DFT results

According to transition-state theory on optB88-vdW//r²SCAN+rVV10, the reaction [C2H5S]* + HfCl4 → Cl* + [C2H5S]HfCl3 at a full inhibitor layer of ethanethiol (bound by EtSH + OH* → C2H5S* + H2O; 3.3 per nm²) on amorphous HfO2 with 6.7 OH per nm² (1.19 nm² cell, gas at 10 Pa) (remark: not checked against measurements; from a constrained structure, not a true saddle; in the adsorbed product the ligand only bridges to the surface; one patch of a glass that a learned potential made; the constraint may raise the top; the products lie above the transition state; with estimated vibrations) has a log10(net TOF / s⁻¹) at 150 °C, without competing reactions of 1.6, a log10(net TOF / s⁻¹) at 250 °C, without competing reactions of 3.4 and a log10(net TOF / s⁻¹) at 350 °C, without competing reactions of 2.8.
At the DD-PBE0 on HSE06 geometries level, a substitutional C atom adjacent to a substitutional Au atom (CSi–AuSi) in silicon-I (charge -1, spin 1, about C3v symmetry, nucleus: Si with 4 Si at 2.36 to 2.37 Å, 5.97 Å from the atom with the most spin, mean of 6 alike) (remark: the isotropic part lacks core polarization) shows a ²⁹Si Fermi contact term of -14.3 MHz and a ²⁹Si anisotropic HFCC A_aniso (A∥ = A_iso + 2A_aniso) of -2.19 MHz.
At the rev-vdW-DF2//r²SCAN+rVV10 level, the reaction 1/2 S2(g) → S(surface) on S/NiAl(110) with 8.7 S atoms nm⁻² adsorbed on the originally clean surface (0.92 nm² surface cell) (remark: r2SCAN+rVV10 missed its lab check; a rebuilt layer, which a real surface needn't reach) shows a mean reaction energy between zero coverage and this coverage of -2.11 eV and a ΔEr averaged over the coverage interval starting at 4.3 nm⁻² and ending at this coverage of -1.81 eV.
According to transition-state theory on r²SCAN+rVV10, the reaction Hf(NMe2)4 → C8H23HfN4* + H* (by C-H scission; Hf(NMe2)4 = tetrakis(dimethylamido)hafnium) at a full inhibitor layer of butanethiol (bound by BuSH → C4H9* + S* + ½ H2; 2.7 per nm²) on clean W(110) (1.48 nm² supercell, gas pressure 10 Pa) (remark: not checked against measurements; assumes that the H is carried off; with estimated vibrations) has a log10(net TOF / s⁻¹) at 150 °C, without competing reactions of -4.4, a log10(net TOF / s⁻¹) at 250 °C, without competing reactions of -4.9 and a log10(net TOF / s⁻¹) at 350 °C, without competing reactions of -5.1.